VIr3 (space group Pm-3m, cubic) was studied in WC, where its formation energy per atom equals -0.49 eV/atom.